First-principles data

formula & space group & case & theory & result \\
\hline
zinc-blende GaAs & F-43m & +2% uniaxial strain along [111], other dimensions held & bond-order (force field) & strain energy 3.863 meV/atom; longitudinal stress in uniaxial tension (+) or compression (−) 2.694 GPa \\
Ba2CaWS6 & I4/m, #87 & ε_biax = +3% in the (100) plane, all other strains zero & CHGNet 0.3.0+D3(BJ) (machine-learned potential) & strain energy 13.47 meV/atom; average in-plane stress (tensile positive) 2.590 GPa \\
Ba2BiTaO6 & R-3, #148 & biaxial ε∥ = +3%, (10-10) plane & GGA-PBEsol & strain energy 11.21 meV/atom; average in-plane stress (tensile positive) 5.079 GPa \\
TaNbCN & P3m1, #156 & biaxial ε∥ = -1.2%, (0001) plane & PET-MAD-S 1.6 (machine-learned potential) & strain energy 5.885 meV/atom; average in-plane stress (tensile positive) -7.494 GPa \\
AgTaO3 & Pm-3m & -2% biaxial strain in the (001) plane & GGA-PBEsol & strain energy 17.50 meV/atom; average in-plane stress (tensile positive) -11.48 GPa \\
SnPb3O4 & I4mm, #107 & biaxial ε∥ = +1.2%, (001) plane & rev-vdW-DF2 & strain energy 1.909 meV/atom; average in-plane stress (tensile positive) 1.359 GPa; orientationally averaged effective hole mass (harmonic average) 2.714 m₀ \\
ordered Zr0.25Ti0.75O2 & C222, #21 & biaxial ε∥ = +3%, (010) plane & PET-OMat-S (machine-learned potential) & strain energy 18.41 meV/atom; average in-plane stress (tensile positive) 7.816 GPa \\
ordered Mg0.25Zn0.75O & P3m1, #156 & uniaxially strained by +3% along [0001] & PET-OMAD-S (machine-learned potential) & strain energy 4.652 meV/atom; longitudinal stress in uniaxial tension (+) or compression (−) 4.234 GPa \\